Calculated properties

Q: What does PBEsol ΔSCF on r2SCAN+rVV10 geometries give for a Ga atom (in Cl2Ga; bonded to 2 Cl, and to Co and Si of the surface) of reacted GaCl3 (split into Cl2Ga (on Co and Si) and Cl (on Co and Si)) on Si-terminated bare CoSi2(111) surface (outermost trilayer Si-Co-Si) (adsorption density 0.91 nm⁻²) (remark: its lab check passed, but had no case like this; its calibration, in a metal, may not carry over; other products may be lower)?
A: The Ga 2p3/2 core-level binding energy relative to E_F (calibrated against one experimental peak) is 1117.19 eV.

Task: estimate the PBEsol ΔSCF on r2SCAN+rVV10 geometries result for a Ga atom (in C2H6Ga; bonded to 2 C, and to 2 O of the surface) of the adsorbed product of the step O-H* + GaMe3 → O-GaMe2* + CH4 on surface-hydroxylated anatase TiO2(001) (4.7 OH_t/nm²) (adsorption density 0.78 nm⁻²) (remark: its lab check passed, but had no case like this; the real surface's full reconstruction is left out; its calibration, in a metal, may not carry over; the product may have lower forms).
Answer: E_B(Ga 2p3/2) (adsorbate-free surface E_vac = 0, calibrated to one experimental line) 1122.11 eV